[DD-r²SCANH] SrCa2MoN4 (space group Pmn21), pressure: 4 GPa: computed minimum direct energy gap = 4.218 eV
[AM05] MgZn3Hg2S6 (space group P1): computed minimum direct energy gap = 1.496 eV
[LAK] PbSb2O6 (space group P-31m), -4.5% biaxial strain in the (0001) plane: electron band mass = 0.38 m_0
[SevenNet-0 (machine-learned potential)] FeCoAl2 (space group P4/mmm): lowest optical phonon frequency at Γ (imaginary shown as negative) = 170.7 cm^-1
[PBEsol+DMFT] TiAg3 (space group Fm-3m): maximum long-time d-shell magnetic moment in the paramagnetic phase = 0.563 μB, largest unscreened (instantaneous) d-shell local moment = 1.808 μB, quasiparticle mass renormalization = 1.408
[r²SCAN+rVV10] WNbSeTe3 (space group P3m1), +0.75% shear strain between [1-100] and [11-20]: mean nearest-neighbor separation = 2.715 angstrom, smallest first-neighbour distance of tungsten = 2.587 angstrom, distance from tungsten to the furthest atom in its first coordination sphere = 2.729 angstrom
[PBEsol] MgCd3S2Se2 (space group R3m): directionally averaged hole effective mass (harmonic mean) = 0.320 m_0
[r2SCAN] AlTeS (space group P21/c): average volume per atom = 23.4 Å3/atom